Simulation summary

DFT-PBE run on ordered Sc0.75In0.25N (P21/m), uniaxial strain ∥ [100]: -1.5% finished: calculated electronic band gap = 0.84 eV
DFT-PBE run on GaSiGe2 (P-1) finished: calculated electronic band gap = 0.00 eV